Calculations on a Zr self-interstitial in orthorhombic ZrSi (zirconium monosilicide) in #63 with r2SCAN (remark: not checked against measurements; its lowest form is Zr on Si's site plus Si interstitial) yield an effective formation energy at 300 °C and exact stoichiometry of 8.18 eV and a binding energy of the complex (energy cost of separating the pair) for Zr on Si's site and Si interstitial of 1.69 eV.